Computed values

According to PET-OMat-S (machine-learned potential), Li2GeMoO6 (space group No. 148) has a shear modulus (VRH average) of 103.6 GPa, an isotropic Young's modulus in the Voigt–Reuss–Hill (VRH) scheme of 252.5 GPa, a C11 of 282.8 GPa, a C12 of 61.84 GPa, a C13 of 95.34 GPa and a C33 of 275.5 GPa.

At the optB88-vdW level, InLiH2F2 (space group No. 160) shows an effective mass of electrons of 0.56 m₀.